First-principles data

## W5MoNi2 (P-4m2)
r²SCAN results
mass per unit volume: 16.16 g/cc
nearest-neighbor distance averaged over all atoms: 2.509 Å
cell parameter a: 4.895 Å
unit cell dimension c: 4.856 Å
average bond length from Ni to its 12 closest atoms: 2.729 Å